Computed values

A Ga atom (bonded to 6 O; 3.73 Å from the defect) at an O vacancy holding one H (charge +1; as H on metal; the missing O was bonded to 1 In, 1 Ga and 1 Zn; nearest metals Ga at 1.7 Å, Zn at 2.1 Å, In at 2.3 Å, Zn at 2.8 Å and Zn at 3.0 Å) in amorphous InGaZnO4 was studied in LAK on r2SCAN geometries (remark: such values missed their lab check; a learned potential made the glass), where its ⁷¹Ga quadrupole coupling C_Q (eQV_zz/h) equals 9.4 MHz.
Within DFT (r2SCAN), an In atom (neighbours O at 2.21, 2.27, 2.27, 2.29, 2.30, 2.33 and 2.34 Å; nearest metal Zn at 2.93 Å; 4.65 Å from the defect) at an O vacancy (charge +1; the missing O was bonded to 1 In and 3 Zn; nearest metals In at 1.7 Å, Zn at 2.2 Å, Zn at 2.4 Å, Zn at 2.9 Å and Zn at 3.3 Å) in a-InZnO (In:Zn = 1:1) (remark: a learned potential made the glass; it may ionize in a larger cell; this form is never the stable one in HSE06) is found to have a s-projected atomic spin population (PAW sphere) of 0.002 electrons, a spin-up minus spin-down p occupancy of the atom's PAW sphere of 0.000 electrons and a d-projected spin population within the atomic PAW sphere of 0.000 electrons.
Within HISS, an O vacancy with added N near the interface of amorphous HfO2 on amorphous In2O3 (5.4 Å into the amorphous HfO2 from interface 1) (remark: one site in one model; includes a wider rearrangement of the stack; not checked against measurements) is found to have an E_bind of N (isolated-atom reference, positive = stable against loss of the atom), same charge +1 with and without the atom of 4.91 eV.
Mg on Si's site next to N on O's site in alpha-quartz SiO2 [P3221] (charge -1, C1 symmetry, atom: the defect's N, with 1 Si and 1 Mg as neighbours) was studied in RPBE at r2SCAN's lattice, where its highest single-atom vibrational wavenumber with all other atoms frozen equals 727 cm^-1.
Within r2SCAN ΔSCF, a Ga atom (neighbours O at 1.84, 1.90 and 1.91 Å; H at 1.56 Å; nearest metal Zn at 2.91 Å; 1.56 Å from the defect) at an O vacancy holding one H (charge +1; as H on metal; the missing O was bonded to 1 In, 1 Ga and 1 Zn; nearest metals Ga at 2.0 Å, Zn at 2.3 Å, In at 2.7 Å, Zn at 3.3 Å and Zn at 3.5 Å) in amorphous In-Ga-Zn oxide (In:Ga:Zn = 1:3:6) (remark: not checked against measurements; a learned potential made the glass; includes a lasting rearrangement of the glass; without the cell's charged background, about 0.2 eV higher per unit of positive charge) is found to have a Ga 2p binding energy relative to the average for gallium in the defect-free film of 0.21 eV.
Within LAK on r2SCAN geometries, a Ga atom (bonded to 5 O; 3.24 Å from the defect) at an O vacancy (charge +2; the missing O was bonded to 3 In and 1 Zn; nearest metals Zn at 2.1 Å, In at 2.4 Å, In at 2.7 Å, In at 2.8 Å and Ga at 3.2 Å) in In-Ga-Zn oxide (amorphous, 4:1:1 metal atomic ratio) (remark: such values missed their lab check; a learned potential made the glass; includes a lasting rearrangement of the glass; the sign means little, as η is near 1) is found to have a ⁷¹Ga quadrupole coupling C_Q (eQV_zz/h) of -15.0 MHz.
the bond scission of adsorbed CCCHCO that gives CHCC* and CO* on the Si-terminated (111) surface of CoSi2 was studied in harmonic transition-state theory on optB88-vdW//rev-vdW-DF2 (remark: the same calculation in rev-vdW-DF2 missed its lab check on barriers), where its log10 of the forward rate constant in s⁻¹ at 200 °C equals 3.1, its log10 of the forward rate constant in s⁻¹ at 300 °C equals 5.0, its log10 of the forward rate constant in s⁻¹ at 400 °C equals 6.3 and its log10 of the reverse rate coefficient in s⁻¹ per surface site at 300 °C, for unit coverages of the reacting species equals 3.3.
Within RPBE, Si/Ir(111) (single adatom) (remark: not checked against measurements) is found to have an Eb of the adatom relative to the free atom (negative = bound) of -5.303 eV.
Within transition-state theory on rev-vdW-DF2//r2SCAN+rVV10, (2,4-dimethylpentadienyl)(ethylcyclopentadienyl)ruthenium adsorbed on a full inhibitor layer of acetic acid (bound by AcOH → C2H3O2* + ½ H2; 5.6 per nm²) on clean TiN(100) (1.78 nm² cell, gas at 10 Pa) (remark: not checked against measurements; its electronic state is in doubt; with estimated vibrations) is found to have a log10 θeq of the intact molecule at 250 °C, neglecting reactions of -11.4.
an isolated pair of neutral Si and Lu atoms (lowest electronic state found) was studied in scalar-relativistic r2SCAN, where its energy of the second-lowest electron configuration found relative to the lowest at r = 2.2 Å equals 0.34 eV.
Within r2SCAN on HSE06 geometries, Fe on Hf's site in HfZrO4 [Pc] (polar orthorhombic phase, Hf and Zr in alternate (001) planes, charge 0, spin 3, about C1 symmetry, nucleus: Zr with 7 O at 2.02 to 2.29 Å, 3.69 Å from the atom with the most spin) (remark: hardly checked against measurements for such a metal; a lower, rearranged state exists; the isotropic part lacks core polarization; in a test radical the isotropic part was over 25% off the all-electron value) is found to have an anisotropic component (A∥ − A_iso)/2 of the ⁹¹Zr hyperfine tensor of -0.30 MHz.
Within rev-vdW-DF2, the reaction MoO(NH3)Cl3* → MoO(HCl)(NH2)Cl2* on Mo/N-terminated β-Mo2N(001) (remark: this method puts whole depositions too far uphill) is found to have a reaction energy at infinite separation of the adsorbed species of 1.05 eV.
interstitial H at the metastable form of the coincidence interface of Si-terminated NiSi2(111) with N-terminated TiN(111) (one solute atom per 0.88 nm², matched at 7:12 surface cells, rotated by 10.9°, TiN strained by -2.8% and -2.8%) was studied in DFT (r2SCAN) (remark: not checked against measurements; an idealized interface, with no sites tried inside the TiN; the clean interface may be only metastable; the conductor would break within itself first; the fracture surfaces are metastable), where its free-surface segregation energy from an interstitial site in bulk NiSi2 (negative if bound), solute on the NiSi2 fracture surface equals -2.18 eV.
HfI4 adsorbed on a full inhibitor layer of aniline (bound by aniline → C6H6N* + ½ H2; 1.9 per nm²) on clean (0001) facet of Ru (1.57 nm² cell) was studied in transition-state theory on rev-vdW-DF2//r2SCAN+rVV10 (remark: not checked against measurements; with estimated vibrations), where its Arrhenius activation energy of molecular desorption at 250 °C equals 1.60 eV, its decadic logarithm of the molecular desorption rate constant in s⁻¹ at 150 °C equals -0.6, its decadic logarithm of the molecular desorption rate constant in s⁻¹ at 250 °C equals 3.1 and its decadic logarithm of the molecular desorption rate constant in s⁻¹ at 350 °C equals 5.5.
the aqueous cleavage of the In-N bond of In(OH)2(H2O)-NHIn(OH)2(H2O) (a cluster model of InN) by HF with H3O⁺ (3 further explicit waters, etchant at 1 mol/L, its parts already together, a path on which the metal first binds the new group) was studied in ωB97M-V/SMD//B3LYP-D4 (remark: this method missed its lab check; includes the metal's uptake of water; the metal may hold too few waters; forms with a further bridge, which can be much lower, were left out), where its Gibbs free energy of association of the separated reactants into the reactant complex at 25 °C equals -116.4 kJ/mol, its G(TS1) − G(separated reactants) for In–F formation at 25 °C equals -93.0 kJ/mol, its Gibbs energy with respect to the infinitely separated reactants of the intermediate with the bond intact and a new group other than water coordinated to the metal at 25 °C equals -128.9 kJ/mol, its ΔG‡ of the second TS (In–N scission with H transfer, 25 °C) measured from the separated reactants equals -59.2 kJ/mol and its Gibbs energy ΔG of the post-reactive complex relative to the reactants at infinite separation (25 °C) equals -114.8 kJ/mol.
the silyl-transfer reaction Ti(CH3)Cl3 + Si2H6 → Ti(SiH3)(CH3)Cl2 + SiH3Cl in the gas phase was studied in CCSD(T)//ωB97X-D3(BJ) (remark: not checked against measurements; its basis overbinds saddles with such heavy atoms, so the barrier is probably too low), where its H(TS) − H(separated reactants) at 298 K on the singlet (S = 0) surface equals 176.5 kJ/mol.
Within hybrid DFT (HSE06), Y on Mo's site in free-standing monolayer 2H-MoS2 (remark: such values missed their lab check) is found to have a trap level Et − Ev (1+/0) of -0.03 eV, a donor ionization energy (1+/0) of 2.25 eV, an ε(+1/0) vs. vacuum of -6.41 eV, an acceptor ionization energy (0/1-) of 1.01 eV, a trap depth Ec − Et (0/1-) of 1.21 eV and an ε(0/-1) vs. vacuum of -5.36 eV.
the pre-reaction complex for Mo(CO)5 + SiF(OH)(OSiH3)2 → MoH(OSiF(OSiH3)2)(CO)5 in the gas phase (singlet; second reactant: a molecular model of a silanol beside a fluoride; surface modeled: silica) was studied in r2SCAN-D4//ωB97X-D3(BJ) (remark: not checked against measurements), where its enthalpy relative to the separated reactants at 298 K equals -86.2 kJ/mol.
Within ωB97M(2)//PBE0-D3(BJ), the gas-phase reaction Ru(iPr-amd)2 + H2O → Ru(OH)(iPr-amd) + HiPr-amd (iPr-amd: N,N'-diisopropylacetamidinato) (remark: not checked against measurements; the saddle lies below the separated products; the barrier from the reactants' complex may be much higher) is found to have an enthalpy of activation at 298 K (one step, relative to separated reactants) of 5.7 kJ/mol.
the gas-phase dissociation InMe(NMe2)2⁺ → In(NMe2)2⁺ + CH3 was studied in ωB97M-V//ωB97X-D3(BJ) (remark: not checked against measurements; a ground state's spin is unsure), where its energy of dissociation at 0 K equals 2.14 eV.
F-43m SiGe containing 7.3×10²⁰ cm⁻³ of N_Si defects (3.12% of Si sites) (ordered alloy, periodic array of neutral dopants, at the undoped r2SCAN lattice, no spin-orbit coupling) was studied in TASK on r2SCAN geometries (remark: not checked against measurements), where its calculated ΔEg on doping (host-like band edges) equals 0.067 eV.
An interstitial titanium atom in monoclinic hafnium dioxide (charge -1, spin 1/2, about C1 symmetry) was studied in PBEsol on HSE06 geometries, where its net unpaired spin on all hafnium atoms combined equals 0.32 electrons, its net unpaired spin on all oxygen atoms combined equals 0.23 electrons and its net unpaired spin on all titanium atoms combined equals 0.45 electrons.
Within RPBE on r2SCAN+rVV10 geometries, Au adatom on a free-standing 1H-WS2 monolayer with a nearest-neighbour S divacancy in the top layer (remark: not checked against measurements) is found to have a through-sheet diffusion barrier from above, starting at the landing site of 5.96 eV and an activation energy for passing through the sheet from below, starting from the landing site of 4.48 eV.
Within DFT-PBEsol, C randomly substituted for Si in nickel monosilicide [Pnma] (3.1 per 100 lattice sites, or 6% of the Si sites) is found to have a density of states at the Fermi level of 0.28 states/(eV atom).
Germanium replacing indium in ZB indium(III) arsenide (charge +1, no free-carrier scattering) was studied in HSE06 (partly with r2SCAN force constants) + T-matrix and Boltzmann transport (remark: the same calculation in r2SCAN missed its lab check on dopants that give free carriers; the defect's scattering is probably a little low), where its lattice thermal conductivity (LTC) with 1 × 10^17 defects/cm^3 at T = 300 K equals 27.2 W m-1 K-1, its lattice thermal conductivity at 300 K for a defect concentration of 1 × 10¹⁸ cm⁻³ equals 27.2 W m-1 K-1, its phonon contribution to the thermal conductivity at 300 K with 1 × 10¹⁹ defects per cm³ equals 26.3 W m-1 K-1, its κL at 300 K with 1 × 10²⁰ defects/cm³ equals 21.6 W m-1 K-1 and its κL at 300 K with 1 × 10²¹ defects/cm³ equals 12.0 W m-1 K-1.
Within r2SCAN+rVV10, Al0.83Sc0.17N in the NaCl (B1) structure containing 2.08% lutetium on the metal sites (stress-free, one quasi-random Al39Sc8LuN48 cell) is found to have a mean Bader charge on Al atoms of 2.53 e, a mean Bader charge on Sc atoms of 1.89 e, a mean Bader charge on Lu atoms of 1.94 e and a mean Bader charge on N atoms of -2.41 e.
alpha-PdBi2 [C2/m] (r2SCAN structure, axes b < c < a) was studied in LAK + Boltzmann transport with a constant relaxation time (remark: the same calculation in r2SCAN missed its lab check on Hall coefficients for a constant mean free path), where its ordinary RH at 295 K (low-field limit, directional average, negative if electron-like) equals 2.68 ×10⁻¹⁰ m³/C.
gaseous Sn(iPr)(NMe2)3⁻ (doublet, anion of: tris(dimethylamido)(isopropyl)tin) was studied in ωB97X-D3(BJ), where its tin–carbon distance (centre to ligand) equals 2.206 angstrom, its shortest central atom–ligand distance d(Sn–N) equals 2.084 angstrom, its longest Sn(center)–N(ligand) distance equals 2.209 angstrom, its C–Sn–N valence angle equals 99 degrees, its smallest angle between two Sn–N bonds at the same Sn atom equals 92 degrees and its widest N–Sn–N angle equals 160 degrees.
Within harmonic transition-state theory on RPBE//rev-vdW-DF2, MoOBr2_ads → MoBr2_ads + O_ads on silicon-terminated Mo5Si3(110) (remark: the saddle has no imaginary mode on a rigid slab; the barrier may be too low, as DFT didn't follow the whole path) is found to have a log10 of the forward rate constant in s⁻¹ at 200 °C of 13.0, a log10 of the forward rate constant in s⁻¹ at 300 °C of 13.1, a log10 of the forward rate constant in s⁻¹ at 400 °C of 13.1 and a log10 of the reverse rate coefficient in s⁻¹ per surface site at 300 °C, for unit coverages of the reacting species of 7.2.
Within r2SCAN-D4//ωB97X-D3(BJ), the reactant complex for gas-phase abstraction from NbF5 by SiCl3 to give NbF4 and SiCl3F (doublet) (remark: not checked against measurements) is found to have an enthalpy relative to the separated reactants at 298 K of -18.1 kJ/mol.
Within harmonic transition-state theory on rev-vdW-DF2, the reaction TiF3* → TiF2* + F* on Si-terminated C49-TiSi2(021) (axes a < c < b) (remark: this method missed its lab check on barriers; the surface itself rearranges) is found to have a log10 of the forward rate constant in s⁻¹ at 200 °C of 5.2, a log10 of the forward rate constant in s⁻¹ at 300 °C of 6.6, a log10 of the forward rate constant in s⁻¹ at 400 °C of 7.5 and a log10 of the reverse rate coefficient in s⁻¹ per surface site at 300 °C, for unit coverages of the reacting species of 8.3.
Within hybrid DFT (HSE06), Y-doped monoclinic HfO2 (P21/c) with Y on 18.8% of cation sites and charge-compensating vacancies on 4.69% of O sites (stress-free, one quasi-random Hf26Y6O61 cell) (remark: not checked against measurements) is found to have a direction-averaged optical permittivity of 4.08.